Computed values

formula, symmetry, method, absorption cross section per unit volume of a small sphere in water from 400 to 700 nm [μm²/μm³], absorption cross section per unit volume of a small sphere in water from 700 to 1350 nm [μm²/μm³]
ScPtCu2, Pmmn, r2SCAN, 13, 7.4
orthorhombic BaAg2GaAl, "Imm2, #44", r2SCAN, 21, 4.5
Sr10Bi4O3, I4/mmm, r²SCAN+rVV10, 5.1, 16
rhombohedral Sc8PTe4S3, "R-3m, #166", r2SCAN, 19, 11